[DFT (r2SCAN)] oxygen vacancy with 2 incorporated fluorine atoms near the interface of monoclinic HfO2(001) on amorphous SiO2, 5.9 Å into the monoclinic HfO2 from interface 1 (remark: one site in one model; its depth differs with its charge; not checked against measurements): passivation reaction energy (negative if exothermic) exchanging atoms with F2 molecules (Fermi level at mid-gap of monoclinic HfO2) = -8.82 eV, passivation reaction energy (negative if exothermic) from 2 HF, releasing H2 (Fermi level at mid-gap of monoclinic HfO2) = -3.19 eV
[DFT (r2SCAN)] near-interfacial V_O defect with one F atom added, a-Al2O3 on a-SiO2, 0.5 Å into the amorphous Al2O3 from interface 2 (remark: one site in one model; includes a wider rearrangement of the stack; a lower structure may be missing; not checked against measurements): passivation energy with respect to molecular F2 for E_F at midgap of amorphous Al2O3 (exothermic < 0) = -5.66 eV, energy of reaction for passivation from HF with 1/2 H2 given off, Fermi energy at midgap of amorphous Al2O3 (negative = exothermic) = -2.85 eV
[DFT (r2SCAN)] interfacial N dangling bond backed by three Ga, with F added, in HfO2/GaN(0001), 1.2 Å into the GaN from interface 2, the N face, (000-1), of GaN against HfO2 (remark: one site in one model; the site was built around H, so may be tight; a lower structure may be missing; the passivant doesn't stay bonded at the defect; the defect moves or rebonds away from this site; its depth differs with its charge; not checked against measurements): passivation energy referenced to molecular F2 (negative = exothermic, E_F at mid-gap of GaN) = -2.54 eV, passivation energy using HF, liberating 1/2 H2, negative when exothermic, with E_F at gap centre of GaN = 0.27 eV
[HISS] O vacancy with added 2 F near the interface of HfO2/SiO2 on Si(001), 0.1 Å into the amorphous SiO2 from interface 1, the upper (001) face of Si against SiO2 (remark: one site in one model; not checked against measurements): passivation energy relative to F2 molecules (negative if exothermic) with the Fermi level at Si midgap = -8.31 eV, passivation reaction energy (negative if exothermic) from 2 HF, releasing H2 (Fermi level at mid-gap of Si) = -2.23 eV